Simulation summary

Formula, Symmetry, Functional, Remark, ΔH_mix relative to MgHgZn2Se4 (Cm) and MgHgZn2S4 (Cm) [meV/atom]
ordered Mg0.25Hg0.25Zn0.5Se0.5S0.5, Cm, PBEsol+D3(BJ), doubtful: it includes the strain energy of another functional's geometry, -1.702